First-principles data

Task: estimate the HSE06 result for substitutional defect Fe_W in an unsupported 2H-WS₂ sheet one monolayer thick (remark: a hybrid suits the metal reservoir poorly; a lower bound, as the guest's own compounds aren't counted; not checked against measurements).
Answer: energy of formation when neutral, tungsten-rich, taking iron from its bcc crystal 3.40 eV and energy of formation when neutral, sulfur-rich, taking iron from its bcc crystal 0.65 eV

Task: estimate the rev-vdW-DF2 result for substitutional defect Cl_Se in an unsupported 2H-WSe₂ sheet one monolayer thick (remark: a lower bound, as the guest's own compounds aren't counted; not checked against measurements).
Answer: formation energy in charge state 0, W-rich conditions, with Cl in equilibrium with Cl₂ gas 0.36 eV and formation energy in charge state 0, Se-rich conditions, with Cl in equilibrium with Cl₂ gas 1.10 eV